Task: estimate the r2SCAN+rVV10 result for the reaction Cl* + H* → HCl(g) (recombinative desorption) at the two atoms of one dimer (Ge-Cl and Ge-H) on (001)-(2×1) surface of Si with a Ge surface layer one atom thick, clean away from the reaction site (2.36 nm² cell).
Answer: zero-point correction to the activation barrier -0.08 eV and zero-point correction to the reaction energy (to the separated products) -0.06 eV

Q: What does r2SCAN+rVV10 give for the reaction O-H* + Hf(NEtMe)4 → O-Hf(NEtMe)3* + HNEtMe (first ligand exchange) on silanol-terminated SiO2(101) in the α-cristobalite structure, αOH = 4.9 OH/nm² (single silanols only) (1.63 nm² cell)?
A: The zero-point correction to the activation barrier (from the adsorbed state) is -0.04 eV, the zero-point correction to the transition-state energy (relative to the separated reactants) is -0.04 eV and the zero-point correction to the adsorption energy before reaction is 0.00 eV.

Task: estimate the r2SCAN+rVV10 result for the etch step (*Si)SiF3 + HCl(g) → *SiH + SiClF3(g) (HCl breaking the last Si-Si back bond) on Si(111) with a monolayer of H (one on each outermost Si atom) (1.15 nm² cell).
Answer: zero-point correction to the activation barrier (from the adsorbed state) -0.05 eV, zero-point correction to the transition-state energy (relative to the separated reactants) -0.02 eV, zero-point correction to the adsorption energy before reaction 0.03 eV and zero-point correction to the reaction energy (from the separated reactants to the separated products) 0.05 eV

Q: What does r2SCAN+rVV10 give for the etch step NF3(g) → F (on 1 Ge) + NF2 (near the surface, with no covalent bond to it) (NF3 breaking its N-F bond) on bare Ge(111), with adatoms and rest atoms (2×2) (1.66 nm² cell)?
A: The zero-point correction to the activation barrier (from the adsorbed state) is -0.05 eV, the zero-point correction to the transition-state energy (relative to the separated reactants) is -0.04 eV and the zero-point correction to the adsorption energy before reaction is 0.01 eV.